ordered Ge0.5Si0.5O2 (space group I-4), Sb on the Si site, 1 in every 5 substituted by rSCAN (remark: doubtful: it includes the strain energy of another functional's geometry) => substitution energy 6.53 eV
GeC, neutral C vacancy in a sheet, cell size N_atoms = 32 by DFT-PBE => work function 4.05 eV
CuSnO2 (space group P4mm) by LDA+U => mean Fermi velocity 3.517 10⁵ m/s
ordered Sc0.4In0.4Al0.2N (space group Imm2), (010) surface plane, thickness t = 6.8 Å by optB88-vdW => theoretical band gap 0.99 eV
ordered Sb2Se0.25S2.75 (space group Pm) by PBE+D3(BJ) => formation energy -0.37 eV/atom
Ni2MnFe (space group P4/mmm), (110) surface plane, thickness t = 3.7 Å by DFT (LDA) => magnetic moment 2.04 μB/atom
ordered Ge0.75Sn0.25 (space group R3m) by optB86b-vdW => density of states within about 0.2 eV of the Fermi level 0.084 states/eV per atom
GaAlNP (space group Pm), Ge substituting for N (next to 3 Al and 1 Ga), 1 in 8 by MACE-MPA-0 (machine-learned potential) => substitution energy 2.28 eV